First-principles data

crystal & space group & case & method & remark & calculated band-gap energy [eV] \\
\hline
ScAlN2 & P4/nmm & at 4.5 GPa & DFT (PBEsol) & doubtful: the gap is so narrow that the bands may be crossed or inverted & 0.07 \\